First-principles data

cubic gallium arsenide, Mg-O pair (Mg<sub>Ga</sub>–O<sub>As</sub>), charge 0, atom: As with 3 Ga at 2.42 to 2.43 Å and 1 Mg at 2.60 Å, 2.6 Å from the defect by PBEsol ΔSCF on r2SCAN geometries (remark: such values missed their lab check; one k-point can split like atoms by about 0.3 eV) -> As 3d core-electron binding energy shift (ΔCEBE) relative to the pristine lattice -0.45 eV
CuAu-I ordered InGaAs2 (space group P-4m2), S on As's site next to a vacancy of As, In and Ga in alternate (001) planes (the real alloy is mostly random), charge 0, atom: As with 2 Ga at 2.43 to 2.47 Å and 2 In at 2.62 to 2.63 Å, 4.1 Å from the defect by PBEsol ΔSCF on r2SCAN geometries (remark: such values missed their lab check; one k-point can split like atoms by about 0.3 eV) -> As 3d core-electron binding energy shift (ΔCEBE) relative to the pristine lattice -0.28 eV